We ran hybrid DFT (HSE06) on monoclinic ordered SrHf0.5Zr0.5O3 (P21/c) and found that its magnetic moment is 0.00 μB per atom.

We ran DFT (r2SCAN) on a (2 1 5) slab of tetragonal TiV2Tc2 (I4/mmm) and found that its surface energy σ is 3.18 J/m2.

We ran DFT (r2SCAN) on tetragonal Ba4TcO6 (I4/mmm) and found that its maximum local magnetic moment is 1.51 μB, its saturation magnetization is 0.00 T and its E(lowest non-FM order) − E(FM) is -300 meV per magnetic atom.

When orthorhombic LiBa2HgPSF2 (P2221) is calculated with DFT (r2SCAN), the computed bandgap energy is 1.78 eV.

When the (110) surface of MgAuAl (F-43m) is calculated with DFT (r2SCAN), the surface energy σ is 1.02 J/m2.

We ran DFT (r2SCAN) on tetragonal NaLiCaI4 (P4122) and found that its formation enthalpy is -1.61 eV/atom.

We ran optB86b-vdW on tetragonal SrPbSIF (P4/nmm) and found that its computed bandgap energy is 1.32 eV.

We ran DFT (r2SCAN) on monoclinic LiPr2TaO6 (P21/c) and found that its formation enthalpy is -3.33 eV/atom.

When rhombohedral InZr4N5 (R-3m) is calculated with DFT (r2SCAN), the volume per atom is 13.6 Å^3/atom.

When monoclinic RbGa4O(OH)3F8 (Cm) is calculated with DFT (r2SCAN), the hole self-trapping energy is 1.59 eV and the self-trapped hole level depth is 3.29 eV.

We ran DFT (r2SCAN) on hexagonal SrAl2C2 (P63/mmc) and found that its ρ is 3.91 g cm⁻³ and its cohesion energy is 5.06 eV/atom.

When monoclinic CoSi3P3 (Cm) is calculated with DFT (r2SCAN), the volume per atom is 15.6 Å^3/atom.

When monoclinic ordered GeSe0.5S0.5 (P21/m) is calculated with r2SCAN+rVV10, the modulus of rigidity (G) is 22 GPa and the Young's modulus of elasticity is 52 GPa.

When monoclinic ordered Na0.5Li0.5BiSe2 (P2/m) is calculated with G0W0 from r2SCAN (with r2SCAN's spin-orbit coupling added), the computed direct QP gap (G₀W₀+SOC) is 1.25 eV and the computed energy of the minimum direct gap above Eg in G₀W₀ with SO coupling is 0.02 eV.

We ran DFT (r2SCAN) on cubic KMoO3 (Pm-3m) and found that its decomposition energy (negative if stable) is -1 meV per atom and its N(EF) is 0.21 per eV per atom.

We ran r2SCAN+rVV10 on AgAlSiSe4 (I-4) and found that its ρ is 4.55 g cm⁻³, its decomposition energy (negative if stable) is 6 meV per atom and its cohesion energy is 3.84 eV/atom.